formula & space group & system & theory & remark & result \\
\hline
alpha-Al2O3 & R-3c & C on O's site next to F on O's site, charge +1, spin 1, about C1 symmetry, nucleus: O with 4 Al at 1.86 to 1.98 Å, 2.72 Å from the atom with the most spin & r2SCAN on HSE06 geometries & the ground state is unsure; in a test radical the isotropic part was over 25% off the all-electron value & Fermi contact hyperfine coupling a$_{iso}$ of ¹⁷O -13.1 MHz; anisotropic ¹⁷O hyperfine coupling constant b (A∥ = a + 2b) -3.50 MHz \\
hydroxylated monoclinic ZrO2(-111), with 4.5 bridging OH per nm² & - & surface Zr atom (bonded to 6 O, and to N of the adsorbate; 1.2 Å below the adsorbate-free surface's top heavy atom) beside the adsorbed product of the step O-H* + SiH(NMe2)3 → O-SiH(NMe2)2* + HNMe2, coverage 0.75 per nm² & PBEsol ΔSCF on r2SCAN+rVV10 geometries & its lab check passed, but had no case like this; its calibration, in a metal, may not carry over; the product may have lower forms; less sure for a transition metal in a compound & Zr 3d5/2 BE (vs. E$_{vac}$ of the adsorbate-free surface, one-point calibration to experiment) 186.01 eV \\
Hf at the coincidence interface of Mo(110) with Ti-terminated TiN(111) & - & one solute atom per 0.98 nm², matched at 14:13 surface cells, rotated by 0.8°, TiN strained by 0.2% and -2.7% & DFT (r2SCAN) & this method missed its lab check; an idealized interface, with no sites tried inside the TiN & Rice-Wang embrittlement energy per solute atom, signed negative for embrittlers and positive for cohesion enhancers, solute ending up on the Mo fracture surface -0.88 eV; segregation-induced change in ideal work of fracture per unit area, solute ending up on the Mo fracture surface -0.14 J m-2 \\
Br solute atom at the [1$\bar{1}$0]-axis Σ3 symmetric tilt CSL boundary on the (112) plane of bcc Mo & - & one solute atom per 0.73 nm² & DFT (r2SCAN) & not checked against measurements & free-surface segregation energy, ΔE$_{seg}$^FS, relative to substitutional solute in bulk Mo, for the lowest-energy site on either fracture surface (negative = segregation favored) -6.69 eV \\
CH3N adsorbed on Al-terminated Ni2Al3(10-11) & - & - & r2SCAN+rVV10//rev-vdW-DF2 & the same calculation in rev-vdW-DF2 missed its lab check & formation energy taking CH$_4$(g), NH$_3$(g) and H$_2$(g) as reference states -0.22 eV \\
monolayer of WS2 & - & one impact of a neutral 25 eV Ar atom, incident along the normal, aimed at a point 0.1 Å from the middle of the widest gap between the top atoms, on a line that passes 1.73 Å from S at the top and 1.87 Å from S at the top, slab at 0 K, depths below the host's highest atom, negative above it & r2SCAN molecular dynamics & one trajectory, not a mean & kinetic energy of the target slab 308.9 fs into the simulation 7.14 eV \\
beta-trisilicon tetranitride & - & Mg$_{Si}$–Si$_{N}$ pair, on the N site with 3 Si neighbours at a mean 1.74 Å, net spin 0 μB at charge +3 and 1 μB at charge +2 & DFT (r2SCAN) & it has rearranged away from the named sites & mass-weighted lattice relaxation ΔQ between the +3 and +2 charge states 5.12 amu^½ Å; ΔR$_{max}$ between charge states +3 and +2 0.96 Å \\
MgZnSe$_2$ & P$\bar{4}$m2 & Na$_{i}$, an ordered alloy & r2SCAN+rVV10 with HSE06 band edges & a lower state may be missing & highest stable charge q 1 e; minimum stable charge state 0.00 e \\